Relaxed structures from a DFT study of these cases:
- N on O's site with added H near the interface of amorphous Al2O3 on amorphous InGa3Zn2O8
- N on O's site near the interface of amorphous Al2O3 on amorphous InGa3Zn2O8

They can include metastable forms and reference structures, such as a clean host or a free molecule. Learned potentials proposed many of the starting structures, and made any amorphous part.

A periodic cell (Al52Ga30HIn10NO157Zn20, charge +2), relaxed in r2SCAN:
271
Lattice="11 0 0 0 11 0 0 0 25.3497" pbc="T T T"
Ga 8.55 3.821 0.027
O 0.441 9.973 0.247
In 2.595 3.919 0.368
Ga 5.596 5.258 0.413
O 8.025 9.245 0.352
Zn 3.749 0.729 0.751
O 9.164 5.321 0.942
Ga 9.75 9.115 0.9
Zn 8.104 0.873 1.007
O 6.507 6.795 1.045
O 5.977 3.355 1.173
In 0.063 6.195 1.245
O 3.907 5.485 1.347
Ga 3.352 7.365 1.273
O 1.555 7.807 1.328
O 9.134 2.64 1.405
Zn 0.111 2.94 1.571
O 0.54 1.049 1.731
O 3.16 2.401 1.677
O 3.455 10.075 1.712
Zn 1.563 9.981 1.87
O 9.181 10.617 2.106
O 6.536 0.632 2.171
O 0.929 4.512 2.304
O 9.901 7.774 2.284
Zn 8.17 6.395 2.385
Ga 6.122 2.333 2.68
O 4.167 7.81 2.901
Zn 9.047 3.447 3.13
Ga 10.464 0.422 3.16
Zn 4.441 4.764 3.254
In 7.373 10.048 3.259
Ga 2.884 2.116 3.455
Ga 3.93 9.894 3.469
O 6.17 5.519 3.583
O 7.465 8.008 3.564
O 0.51 9.875 3.559
O 9.073 5.188 3.832
Ga 5.791 7.316 3.752
Ga 10.853 8.096 3.826
O 4.682 2.746 3.868
O 1.15 6.796 3.864
O 2.92 0.422 4.031
O 7.379 2.704 3.993
Ga 1.32 4.908 4.077
O 9.983 1.851 4.215
O 5.531 9.936 4.333
O 1.772 3.039 4.546
Zn 2.882 7.295 4.59
O 3.187 5.303 4.71
O 8.527 10.633 4.931
O 3.149 9.099 5.127
Zn 1.726 10.449 5.144
In 7.583 4.852 5.219
Ga 8.169 1.447 5.265
O 5.125 7.399 5.529
O 10.29 8.04 5.544
Ga 5.318 2.533 5.654
Zn 10.61 2.97 5.761
O 0.51 4.746 5.795
Ga 4.973 9.243 6.035
O 5.838 4.214 6.148
Zn 4.654 5.714 6.21
In 8.481 8.78 6.2
O 6.546 1.337 6.281
O 8.73 2.938 6.347
Zn 10.711 6.329 6.5
O 0.527 10.418 6.545
In 2.324 3.85 6.593
N 7.937 6.56 6.556
O 3.781 2.34 6.694
O 6.647 9.235 6.948
H 7.164 6.646 7.219
O 0.736 2.579 7.41
O 9.012 5.938 7.359
O 1.241 7.195 7.353
O 4.45 10.442 7.417
Ga 0.42 8.835 7.528
Zn 1.092 0.696 7.758
O 3.588 5.203 7.777
O 9.635 8.816 8.109
Ga 6.476 10.681 8.068
O 8.309 0.377 8.172
In 7.645 2.465 8.156
Ga 4.167 1.606 8.338
Zn 2.584 6.798 8.67
O 6.752 4.263 8.797
O 4.042 8.095 8.824
Ga 3.275 9.748 8.758
O 2.731 0.635 8.889
O 5.885 1.326 8.882
Ga 4.976 4.568 9.03
O 1.427 9.43 8.983
Ga 10.987 2.857 9.114
Zn 8.465 5.27 9.175
O 9.273 3.384 9.417
O 10.864 0.983 9.574
O 4.019 3.074 9.554
Ga 9.289 7.961 9.691
Ga 9.185 0.068 9.774
O 1.31 3.966 9.782
O 7.651 7.075 9.845
O 6.315 9.888 9.801
O 10.08 6.352 10.048
In 5.745 7.929 10.036
O 4.881 5.909 10.269
Zn 1.427 10.987 10.323
O 2.131 6.778 10.711
Zn 6.213 0.534 10.791
O 8.06 1.117 10.805
Ga 2.681 3.174 10.79
O 9.626 9.501 10.799
O 2.916 9.812 11.088
In 0.463 5.407 11.159
O 2.123 1.558 11.445
In 9.027 2.689 11.668
Ga 3.738 6.137 11.662
Zn 7.641 6.369 11.814
Ga 2.107 8.354 11.824
O 10.842 3.573 12.05
O 3.189 4.408 12.091
O 5.916 7.451 12.104
O 5.074 1.168 12.182
O 8.082 4.553 12.155
Zn 3.486 0.174 12.412
Ga 9.756 9.139 12.666
O 10.158 1.067 12.792
O 0.53 8.31 12.841
Ga 0.927 1.402 12.867
O 3.332 7.433 12.948
O 8.409 7.896 12.91
O 0.66 5.621 13.24
Ga 6.106 1.869 13.502
Ga 6.668 8.442 13.48
O 1.855 10.888 13.475
O 7.951 2.157 13.673
O 5.921 3.699 13.694
Al 0.129 4.044 13.826
Zn 4.038 4.042 13.759
Al 7.78 4.096 13.848
O 6.562 10.222 13.809
O 1.345 2.735 13.992
Al 0.714 7.06 14.171
O 9.685 10.032 14.281
Ga 9.376 0.966 14.557
O 9.509 4.038 14.574
O 7.467 5.617 14.776
Al 3.719 7.477 14.779
O 4.189 5.692 14.959
O 5.775 7.638 15.009
O 3.357 9.266 15.065
O 5.532 1.411 15.236
O 2.061 6.811 15.242
O 10.316 7.27 15.176
Al 1.978 10.416 15.16
Al 6.491 10.909 15.404
O 3.278 3.418 15.534
Al 5.859 5.807 15.616
Al 8.79 6.475 15.681
Al 9.94 8.982 15.694
O 10.554 1.9 15.838
Al 1.49 2.483 15.795
O 0.814 4.276 15.806
Al 2.501 5.134 15.833
O 8.13 0.341 15.955
O 2.3 0.911 16.02
O 8.321 8.227 16.045
O 0.612 9.63 16.062
Al 4.796 2.743 16.231
Al 9.89 3.575 16.365
O 5.845 4.162 16.524
O 5.757 9.794 16.524
Al 6.655 8.23 16.704
Al 4.092 9.319 16.691
O 8.185 2.863 16.94
O 9.088 5.196 16.903
O 4.134 7.604 16.97
O 6.784 6.404 17.15
Al 7.423 4.421 17.336
Al 8.124 1.212 17.512
O 2.658 5.291 17.576
O 2.943 10.135 17.629
O 4.361 1.923 17.693
O 1.638 2.551 17.755
Al 1.145 9.566 17.815
Al 2.749 0.965 17.91
Al 2.994 6.952 18.147
O 10.426 3.459 18.22
O 1.519 7.895 18.238
O 6.67 0.614 18.346
Al 1.389 4.296 18.42
O 7.033 8.573 18.423
O 10.386 9.101 18.387
O 1.052 0.204 18.61
O 9.49 0.815 18.576
Al 0.06 1.801 18.605
O 0.317 5.661 18.823
Al 7.423 6.872 18.885
Al 9.616 5.01 19.026
O 7.672 4.713 19.064
O 9.154 6.809 19.115
Al 10.907 7.422 19.073
Al 5.22 1.529 19.206
Al 6.565 10.063 19.374
Al 9.613 10.256 19.49
O 3.504 0.859 19.707
O 3.66 6.791 19.756
O 4.979 9.292 19.792
O 2.252 4.139 20.044
O 6.149 6.423 20.031
O 6.029 2.904 20.116
O 0.702 1.897 20.289
O 8.088 9.993 20.33
Al 6.334 4.688 20.442
Al 1.247 0.127 20.508
O 5.825 0.445 20.631
Al 5.117 7.758 20.714
O 2.344 9.66 20.67
O 9.906 4.655 20.785
Al 3.177 5.478 20.798
O 0.329 7.483 20.796
Al 4.012 10.443 20.752
O 10.646 10.405 20.871
Al 1.644 2.967 21.262
Al 6.628 1.801 21.447
O 4.631 4.719 21.496
Al 0.293 5.747 21.544
Al 1.949 8.084 21.602
O 6.482 8.294 21.823
O 8.348 2.138 21.885
O 7.386 4.814 21.927
O 2.041 6.221 21.879
Al 8.932 3.878 22.026
O 3.856 8.002 22.036
Al 7.801 9.387 21.987
O 1.32 0.386 22.315
O 3.018 2.406 22.292
O 0.811 4.009 22.34
Al 10.896 10.161 22.638
O 4.187 10.789 22.597
Al 4.368 3.455 22.706
O 9.378 8.995 22.742
O 5.805 2.457 22.852
O 7.277 10.896 22.952
Al 2.794 0.79 23.098
O 10.395 5.981 23.052
O 1.104 8.819 23.109
Al 6.888 5.75 23.34
Al 8.578 1.154 23.403
Al 9.615 7.429 23.573
O 9.476 3.689 23.735
Al 4.45 7.832 23.661
Al 5.615 10.665 23.727
O 10.164 0.472 23.853
Al 0.173 4.303 23.924
O 5.334 6.324 23.979
O 7.922 7.033 23.952
O 5.623 8.998 24.392
O 4.314 3.688 24.475
O 6.916 4.422 24.579
Al 5.947 2.595 24.74
O 2.313 0.68 24.753
O 7.716 1.907 24.759
O 3.115 7.921 24.82
O 5.25 0.918 24.912
Al 1.283 8.41 24.858
O 0.663 2.765 25.003
O 1.2 5.295 25.008
O 10.534 7.741 25.047
Al 0.577 0.869 25.155
Al 6.955 8.008 25.153

A periodic cell (Al52Ga30HIn10NO157Zn20, charge +4), relaxed in r2SCAN:
271
Lattice="11 0 0 0 11 0 0 0 25.3497" pbc="T T T"
O 7.996 9.286 0.241
O 0.425 9.996 0.234
In 2.569 3.899 0.28
Ga 5.544 5.283 0.337
Zn 3.708 0.786 0.748
Ga 9.703 9.192 0.812
O 9.105 5.382 0.874
Zn 8.074 0.98 1.023
O 6.424 6.845 0.952
O 5.922 3.421 1.135
In -0.001 6.239 1.2
Ga 3.281 7.349 1.217
O 3.837 5.495 1.276
O 1.501 7.826 1.344
O 9.118 2.736 1.376
Zn 0.127 2.969 1.557
O 0.493 1.07 1.709
O 3.097 2.467 1.72
Zn 1.481 9.961 1.9
O 3.36 10.245 1.854
O 9.12 10.665 2.062
Zn 8.113 6.583 2.173
O 9.839 7.86 2.2
O 6.58 0.808 2.292
O 0.786 4.598 2.377
Ga 6.121 2.515 2.692
O 4.017 7.838 2.858
Zn 9.1 3.727 3.002
Ga 10.37 0.516 3.128
Zn 4.276 4.827 3.172
O 7.316 8.1 3.314
In 7.34 10.137 3.287
O 6.011 5.596 3.433
Ga 2.847 2.16 3.496
Ga 5.673 7.405 3.576
O 0.374 9.929 3.61
Ga 3.841 10.082 3.596
O 9.059 5.465 3.718
Ga 10.59 8.173 3.83
O 4.657 2.839 3.892
O 7.395 3.038 3.976
O 9.993 2.072 4.078
Ga 1.242 4.981 4.119
O 0.917 6.9 4.117
O 2.799 0.531 4.244
O 5.497 10.051 4.357
Zn 2.763 7.408 4.484
O 1.767 3.127 4.599
O 3.107 5.426 4.678
O 8.627 10.935 4.808
In 7.438 5.169 4.93
Ga 8.192 1.74 5.143
O 3.116 9.145 5.16
Zn 1.575 10.354 5.182
O 5.192 7.438 5.437
O 9.844 8.084 5.498
Ga 5.339 2.682 5.654
Zn 10.688 2.959 5.718
O 0.46 4.782 5.862
Ga 5.134 9.212 6.011
O 5.842 4.405 6.124
O 6.612 1.523 6.221
Zn 4.541 5.855 6.189
Zn 10.776 6.521 6.19
O 8.912 2.812 6.493
In 8.907 9.675 6.491
In 2.311 3.853 6.608
O 0.366 10.287 6.668
O 3.869 2.42 6.764
O 6.889 9.253 6.825
N 7.796 6.08 6.953
O 1.242 7.175 7.349
O 0.798 2.528 7.405
O 8.93 5.988 7.409
H 6.448 4.335 7.531
O 4.596 10.248 7.511
Zn 1.136 0.656 7.726
O 3.559 5.208 7.787
Ga 0.502 8.761 7.789
O 8.418 0.135 8.132
In 7.745 2.238 8.158
Ga 6.465 10.439 8.168
Ga 4.245 1.545 8.338
O 9.726 8.757 8.31
O 6.577 4.112 8.519
Zn 2.56 6.767 8.719
O 2.797 0.525 8.798
O 5.964 1.164 8.872
O 4.12 7.959 8.905
Ga 3.401 9.64 8.919
Ga 0.007 2.835 9.086
Ga 4.821 4.519 9.064
O 1.532 9.332 9.162
O 9.269 3.368 9.382
O 10.915 0.945 9.532
Zn 8.653 5.201 9.527
O 4.039 2.962 9.605
O 1.338 3.92 9.78
Ga 9.3 10.955 9.798
Ga 9.336 7.911 9.897
O 6.463 9.719 9.89
O 7.76 6.908 9.994
O 10.251 6.337 10.062
In 5.835 7.754 10.095
Zn 1.529 10.989 10.318
O 4.971 5.756 10.37
O 8.128 1.132 10.621
O 2.198 6.746 10.741
Zn 6.323 0.41 10.838
Ga 2.678 3.112 10.825
O 9.673 9.475 10.924
O 3.095 9.762 11.075
In 0.569 5.353 11.229
O 2.148 1.486 11.445
In 9.102 2.562 11.739
Ga 3.776 6.095 11.72
Ga 2.179 8.353 11.855
Zn 7.673 6.32 12.037
O 5.144 1.122 12.136
O 10.899 3.502 12.062
O 3.161 4.368 12.109
O 8.155 4.482 12.097
O 5.97 7.387 12.169
Zn 3.58 0.119 12.447
O 10.193 0.925 12.797
Ga 9.834 9.148 12.821
Ga 0.962 1.318 12.887
O 0.594 8.293 12.873
O 3.389 7.418 12.964
O 8.461 7.907 12.968
O 0.635 5.603 13.284
O 1.93 10.813 13.442
Ga 6.136 1.836 13.485
Ga 6.707 8.44 13.522
O 7.99 2.092 13.625
O 5.971 3.671 13.62
Zn 4.088 4.008 13.758
Al 7.822 4.047 13.82
O 6.594 10.228 13.787
Al 0.171 3.999 13.871
O 1.371 2.662 13.986
Al 0.732 7.049 14.225
O 9.752 9.992 14.448
Ga 9.422 0.892 14.622
O 9.524 3.955 14.556
O 7.513 5.611 14.698
Al 3.768 7.459 14.812
O 4.234 5.666 14.926
O 5.811 7.619 15.014
O 3.443 9.259 15.053
Al 2.058 10.385 15.148
O 5.538 1.392 15.203
O 2.109 6.784 15.241
O 10.365 7.257 15.268
Al 6.503 10.895 15.398
O 3.307 3.397 15.51
Al 5.905 5.779 15.576
Al 8.806 6.472 15.682
O 10.582 1.864 15.849
Al 1.524 2.451 15.792
O 0.845 4.245 15.754
Al 2.537 5.106 15.815
Al 10.012 8.949 15.932
O 8.12 0.345 15.96
O 2.351 0.89 15.996
O 0.74 9.581 16.043
O 8.334 8.202 16.055
Al 4.815 2.719 16.219
Al 9.88 3.532 16.363
O 5.882 4.13 16.46
O 5.798 9.77 16.517
Al 6.679 8.198 16.705
Al 4.139 9.304 16.701
O 8.189 2.84 16.937
O 9.09 5.159 16.868
O 4.138 7.58 16.941
O 6.802 6.362 17.118
Al 7.429 4.402 17.323
Al 8.109 1.199 17.521
O 2.673 5.266 17.555
O 2.998 10.132 17.631
O 4.38 1.918 17.683
O 1.655 2.533 17.728
Al 1.227 9.562 17.784
Al 2.777 0.96 17.901
Al 2.998 6.928 18.125
O 10.437 3.436 18.193
O 1.53 7.893 18.235
O 10.338 9.085 18.164
O 6.659 0.593 18.335
Al 1.396 4.276 18.398
O 7.025 8.53 18.423
O 9.499 0.79 18.537
O 1.062 0.183 18.572
Al 0.063 1.776 18.569
O 0.316 5.645 18.75
Al 7.423 6.832 18.88
O 7.675 4.707 19.047
Al 9.623 4.993 18.994
Al 10.912 7.39 19.007
O 9.162 6.798 19.068
Al 5.223 1.513 19.202
Al 6.555 10.036 19.353
Al 9.613 10.213 19.404
O 3.502 0.861 19.692
O 3.656 6.777 19.734
O 4.958 9.282 19.745
O 2.228 4.138 20.028
O 6.136 6.401 20.013
O 6.037 2.878 20.107
O 0.694 1.881 20.253
O 8.097 9.989 20.279
Al 6.317 4.665 20.422
Al 1.247 0.117 20.47
O 5.815 0.415 20.618
O 2.342 9.663 20.637
O 0.319 7.478 20.733
Al 5.103 7.752 20.675
Al 4.012 10.435 20.732
O 9.91 4.655 20.753
Al 3.164 5.471 20.781
O 10.662 10.339 20.779
Al 1.613 2.964 21.238
Al 6.629 1.764 21.442
O 4.617 4.698 21.465
Al 0.284 5.755 21.515
Al 1.934 8.09 21.559
O 6.471 8.307 21.77
O 8.344 2.136 21.87
O 7.376 4.81 21.893
O 2.027 6.231 21.854
Al 7.781 9.407 21.941
Al 8.92 3.876 21.987
O 3.835 8.017 21.995
O 1.279 0.382 22.28
O 2.985 2.397 22.264
O 0.803 4.019 22.324
Al 10.87 10.158 22.575
O 4.159 10.803 22.582
Al 4.35 3.427 22.66
O 9.356 9.012 22.694
O 5.782 2.427 22.835
O 7.249 10.922 22.915
O 10.388 6 23.025
Al 2.754 0.786 23.066
O 1.077 8.826 23.066
Al 6.849 5.766 23.28
Al 8.562 1.16 23.393
Al 9.585 7.445 23.526
Al 4.4 7.852 23.625
O 9.463 3.707 23.7
Al 5.585 10.697 23.708
O 10.148 0.475 23.83
Al 0.146 4.342 23.892
O 5.283 6.336 23.917
O 7.888 7.046 23.894
O 5.572 9.022 24.342
O 4.289 3.684 24.431
O 6.877 4.439 24.526
O 2.295 0.709 24.734
O 7.696 1.934 24.741
Al 5.924 2.607 24.713
O 3.063 7.959 24.798
Al 1.238 8.442 24.818
O 5.239 0.927 24.938
O 0.653 2.789 24.987
O 1.162 5.309 25.015
O 10.502 7.774 25.001
Al 0.552 0.883 25.129
Al 6.917 8.05 25.067
Ga 8.518 3.862 25.313

A periodic cell (Al52Ga30HIn10NO157Zn20, charge +4), relaxed in r2SCAN:
271
Lattice="11 0 0 0 11 0 0 0 25.3497" pbc="T T T"
In 2.584 3.89 0.28
Ga 5.559 5.278 0.336
O 7.999 9.288 0.256
O 0.423 9.976 0.257
Zn 3.707 0.764 0.755
Ga 9.702 9.174 0.835
Zn 8.068 0.927 1.011
O 9.092 5.283 1.01
O 6.449 6.822 0.979
O 5.907 3.393 1.118
In 10.991 6.224 1.221
Ga 3.302 7.348 1.246
O 3.857 5.487 1.28
O 9.146 2.666 1.364
O 1.512 7.802 1.381
Zn 0.153 2.944 1.584
O 0.505 1.041 1.737
O 3.078 2.451 1.724
Zn 1.473 9.989 1.929
O 3.361 10.218 1.857
O 9.121 10.645 2.086
O 6.527 0.729 2.229
O 9.817 7.825 2.219
Zn 8.073 6.542 2.282
O 0.752 4.593 2.422
Ga 6.069 2.433 2.645
Zn 9.073 3.823 2.877
O 4.07 7.833 2.88
Ga 10.355 0.517 3.158
Zn 4.336 4.805 3.16
In 7.319 10.121 3.292
O 7.315 8.095 3.371
Ga 2.826 2.154 3.507
O 6.064 5.556 3.513
O 0.356 9.919 3.639
Ga 3.85 10.077 3.6
Ga 5.698 7.353 3.67
O 7.398 2.96 3.837
Ga 10.545 8.189 3.842
O 4.646 2.79 3.874
O 9.008 5.431 3.853
O 10.009 2.067 4.121
Ga 1.29 4.959 4.142
O 2.765 0.51 4.225
O 0.887 6.918 4.181
Zn 2.767 7.421 4.439
O 5.492 10.074 4.394
O 1.799 3.143 4.638
O 3.126 5.467 4.599
O 8.63 10.952 4.788
In 7.449 4.857 5.046
Ga 8.186 1.762 5.071
O 3.122 9.136 5.167
Zn 1.574 10.335 5.204
O 5.215 7.427 5.521
O 9.784 8.082 5.517
Ga 5.266 2.622 5.661
Zn 10.605 3.066 5.721
O 0.499 4.817 5.906
Ga 5.109 9.222 6.035
O 5.773 4.324 6.142
Zn 10.961 6.626 6.096
O 6.619 1.515 6.175
Zn 4.516 5.788 6.151
O 8.723 3.124 6.305
In 8.964 9.78 6.505
N 7.849 6.523 6.613
O 3.792 2.331 6.743
In 2.272 3.806 6.712
H 7.402 7.485 6.723
O 0.355 10.263 6.692
O 6.927 9.25 6.829
O 0.68 2.508 7.38
O 1.248 7.225 7.407
O 8.644 6.267 7.48
O 4.61 10.283 7.507
Zn 1.11 0.659 7.738
O 3.574 5.179 7.786
Ga 0.479 8.778 7.891
O 8.407 0.255 8.083
In 7.644 2.447 8.058
Ga 6.486 10.509 8.137
Ga 4.232 1.558 8.355
O 9.69 8.84 8.355
Zn 2.617 6.728 8.705
O 2.78 0.529 8.797
O 5.97 1.228 8.84
O 6.749 4.199 8.845
O 4.108 7.987 8.864
Ga 3.403 9.665 8.937
Ga 10.962 2.794 9.109
Ga 4.976 4.535 9.051
O 1.526 9.341 9.243
O 9.236 3.248 9.427
O 10.91 0.895 9.527
O 4.037 3.012 9.555
O 1.317 3.887 9.741
Zn 8.288 5.013 9.846
O 6.403 9.769 9.847
Ga 9.27 10.917 9.757
Ga 9.242 7.844 9.864
O 10.045 6.209 10.024
O 7.631 6.96 10.026
In 5.741 7.83 10.178
Zn 1.522 0.002 10.341
O 4.876 5.816 10.361
O 8.135 0.98 10.74
O 2.107 6.733 10.7
Zn 6.295 0.443 10.816
Ga 2.683 3.115 10.785
O 9.645 9.416 10.893
O 3.153 9.748 11.074
In 0.462 5.335 11.151
O 2.161 1.49 11.435
In 9.103 2.495 11.709
Ga 3.65 6.05 11.687
Ga 2.151 8.357 11.796
O 10.869 3.488 12.036
O 8.137 4.521 12.023
O 5.13 1.141 12.135
O 3.135 4.326 12.112
Zn 7.616 6.39 12.1
O 5.943 7.476 12.225
Zn 3.595 0.106 12.457
O 10.222 0.92 12.8
O 0.585 8.309 12.837
Ga 9.822 9.164 12.769
Ga 0.985 1.321 12.886
O 3.336 7.397 12.922
O 8.45 7.935 13.017
O 0.628 5.599 13.215
O 1.942 10.812 13.444
Ga 6.15 1.816 13.485
O 8.004 2.105 13.608
O 5.987 3.662 13.589
Ga 6.709 8.511 13.557
Zn 4.111 4.009 13.744
Al 0.165 4.004 13.829
Al 7.822 4.058 13.77
O 6.578 10.294 13.821
O 1.37 2.677 13.975
Al 0.737 7.039 14.161
O 9.741 10.005 14.403
O 9.52 3.982 14.521
Ga 9.425 0.905 14.61
O 7.504 5.625 14.659
Al 3.753 7.453 14.764
O 4.244 5.677 14.899
O 5.818 7.645 15.028
O 3.431 9.244 15.042
O 5.547 1.425 15.219
O 2.099 6.774 15.205
O 10.365 7.256 15.202
Al 2.05 10.381 15.154
Al 6.499 10.932 15.444
O 3.306 3.412 15.503
Al 5.907 5.802 15.569
Al 8.812 6.474 15.64
O 0.832 4.253 15.741
O 10.581 1.88 15.835
Al 1.517 2.46 15.782
Al 2.526 5.11 15.805
Al 10.011 8.945 15.837
O 8.136 0.355 15.968
O 2.341 0.895 15.989
O 0.711 9.589 16.049
O 8.352 8.206 16.05
Al 4.813 2.745 16.224
Al 9.892 3.555 16.342
O 5.887 4.152 16.453
O 5.789 9.778 16.532
Al 6.692 8.211 16.704
Al 4.131 9.283 16.69
O 9.096 5.175 16.838
O 8.202 2.853 16.932
O 4.138 7.567 16.947
O 6.818 6.373 17.11
Al 7.443 4.416 17.31
Al 8.129 1.214 17.526
O 2.662 5.267 17.548
O 2.986 10.126 17.608
O 4.379 1.928 17.681
O 1.654 2.536 17.726
Al 1.205 9.556 17.797
Al 2.776 0.956 17.894
Al 3.001 6.924 18.131
O 10.444 3.449 18.192
O 1.534 7.886 18.238
O 6.671 0.601 18.332
O 10.368 9.085 18.254
Al 1.398 4.277 18.405
O 7.041 8.54 18.421
O 1.071 0.188 18.582
O 9.505 0.799 18.557
Al 0.071 1.783 18.575
O 0.328 5.646 18.795
Al 7.436 6.838 18.872
O 7.688 4.706 19.039
Al 9.633 4.992 19.015
Al 10.917 7.401 19.034
O 9.17 6.791 19.083
Al 5.227 1.516 19.195
Al 6.564 10.041 19.353
Al 9.615 10.221 19.436
O 3.515 0.85 19.683
O 3.662 6.774 19.74
O 4.978 9.275 19.77
O 2.243 4.13 20.032
O 6.146 6.401 20.003
O 6.044 2.884 20.102
O 0.7 1.883 20.262
O 8.094 9.981 20.299
Al 6.332 4.669 20.416
Al 1.246 0.116 20.482
O 5.824 0.422 20.616
Al 5.113 7.74 20.69
O 2.345 9.659 20.651
Al 4.017 10.433 20.733
O 9.916 4.644 20.773
Al 3.171 5.468 20.783
O 0.324 7.48 20.763
O 10.657 10.357 20.814
Al 1.625 2.959 21.244
Al 6.634 1.772 21.434
O 4.629 4.701 21.466
Al 0.294 5.748 21.524
Al 1.941 8.084 21.578
O 6.486 8.263 21.803
O 8.348 2.126 21.882
O 7.384 4.807 21.896
O 2.037 6.222 21.863
Al 8.923 3.866 22.001
O 3.843 8.006 22.012
Al 7.786 9.383 21.956
O 1.288 0.377 22.295
O 2.998 2.384 22.264
O 0.82 4.009 22.338
Al 10.881 10.152 22.596
O 4.167 10.79 22.584
Al 4.356 3.424 22.651
O 9.365 9 22.712
O 5.789 2.427 22.83
O 7.253 10.895 22.93
O 10.406 5.99 23.041
Al 2.765 0.776 23.077
O 1.084 8.817 23.094
Al 6.864 5.767 23.286
Al 8.559 1.134 23.395
Al 9.602 7.436 23.538
Al 4.407 7.841 23.643
O 9.471 3.706 23.714
Al 5.588 10.679 23.715
O 10.149 0.464 23.849
Al 0.157 4.328 23.904
O 5.3 6.33 23.936
O 7.912 7.028 23.929
O 4.29 3.681 24.42
O 5.579 9.008 24.364
O 6.892 4.431 24.531
O 2.294 0.686 24.744
O 7.691 1.917 24.741
Al 5.918 2.597 24.703
O 3.072 7.945 24.823
Al 1.248 8.428 24.848
O 5.224 0.921 24.926
O 0.663 2.773 25.005
O 1.156 5.292 25.044
O 10.506 7.749 25.029
Al 0.553 0.87 25.141
Al 6.928 8.035 25.093
Ga 8.519 3.811 25.32
